Simulation summary

At the r²SCAN level, Al_Sn in Nb4SnC2P (space group No. 187) (1 in 4) shows a length of lattice vector a of 3.260 Å, a lattice constant c of 12.72 Å, a ⟨d⟩ from the doped site to its 12 NNs of 3.111 Å and a relative variation of the volume per atom of -1.120 %.